Simulation summary

formula & case & method & remark & result \\
\hline
ferroelectric orthorhombic HfO$_{2}$ & pair made of silicon on the hafnium site and magnesium on the hafnium site (SiHf–MgHf), charge -3, spin 1/2, about C1 symmetry, nucleus: O with 3 Hf at 2.07 to 2.14 Å, 2.72 Å from the atom with the most spin & DD-PBE0 on HSE06 geometries & the electron may be partly the host's own & ¹⁷O hyperfine coupling (A$_{xx}$ + A$_{yy}$ + A$_{zz}$)/3 -39.4 MHz; anisotropic part b of the ¹⁷O hyperfine interaction (A∥ = a$_{iso}$ + 2b) -3.88 MHz; ¹⁷O quadrupolar coupling constant C$_{Q}$ -1.41 MHz; spin density integrated over the atom's Voronoi cell 0.045 electrons \\
alpha-quartz SiO$_{2}$ & pair made of tin on the silicon site and aluminum on the silicon site (SnSi–AlSi), charge 0, spin 1/2, about C1 symmetry, nucleus: O with 1 Si at 1.61 Å and 1 Al at 1.71 Å, 2.52 Å from the atom with the most spin & r2SCAN on HSE06 geometries & HSE06, which gave the structure, may spread the hole too far; in a test radical the isotropic part was over 25% off the all-electron value & ¹⁷O hyperfine coupling (A$_{xx}$ + A$_{yy}$ + A$_{zz}$)/3 -32.4 MHz; anisotropic part b of the ¹⁷O hyperfine interaction (A∥ = a$_{iso}$ + 2b) -35.9 MHz \\
rock salt MgO & pair made of a magnesium monovacancy and fluorine on the oxygen site (VMg–FO), charge +2, spin 3/2, about C2v symmetry, nucleus: O with 5 Mg at 2.13 to 2.25 Å, 2.96 Å from the atom with the most spin & PBEsol on HSE06 geometries & HSE06, which gave the structure, may spread the hole too far & ¹⁷O hyperfine coupling (A$_{xx}$ + A$_{yy}$ + A$_{zz}$)/3 -7.95 MHz; anisotropic part b of the ¹⁷O hyperfine interaction (A∥ = a$_{iso}$ + 2b) -19.9 MHz; ¹⁷O quadrupolar coupling constant C$_{Q}$ -6.83 MHz; spin density integrated over the atom's Voronoi cell 0.509 electrons \\
rutile SnO$_{2}$ & zinc on the tin site (ZnSn), charge +1, spin 3/2, about Cs symmetry, nucleus: O with 2 Sn at 2.18 to 2.19 Å and 1 Zn at 2.28 Å, 2.88 Å from the atom with the most spin & PBEsol on HSE06 geometries & a lower, rearranged state exists; not a gapped ground state in this method & ¹⁷O hyperfine coupling (A$_{xx}$ + A$_{yy}$ + A$_{zz}$)/3 -8.15 MHz; anisotropic part b of the ¹⁷O hyperfine interaction (A∥ = a$_{iso}$ + 2b) -25.3 MHz; ¹⁷O quadrupolar coupling constant C$_{Q}$ -5.56 MHz; spin density integrated over the atom's Voronoi cell 0.625 electrons \\